Calculated properties

At the HSE06 level, Sn-site Sb in a sheet of hafnium tin platinum selenide (HfSnPtSe$_{6}$) (1 in 4) shows an ionization energy of 5.7 eV.

According to PBEsol+U, the (001) facet of FeVO$_{4}$-IV (9.5 Å film) (remark: not the ground state) has an ionization energy of 6.7 eV.

At the TASK level, the (010) facet of Na$_{5}$Cl$_{4}$Br (C2/m) (8.0 Å film) shows an ionization energy of 6.5 eV.

At the mBEEF level, the (11-20) facet of CaTlSbCl$_{6}$ (P312) (3.5 Å film) shows an ionization energy of 7.1 eV.

According to r²SCAN+D3(BJ), the (100) facet of Zn$_{5}$S$_{4}$Te (I-4) (17.4 Å film) has an ionization energy of 5.9 eV.

According to r²SCAN, the (110) facet of strontium calcium oxide (SrCaO$_{2}$) (P4/mmm) (17.4 Å film) has an ionization energy of 3.8 eV.

According to LDA, the (0001) surface of GeSi5 (R32) (12.7 Å film, hydrogen-capped) has an ionization energy of 4.3 eV.

At the r²SCAN level, the (110) facet of zirconium oxide (ZrO$_{2}$) (C2/m) (9.0 Å film) shows an ionization energy of 7.3 eV.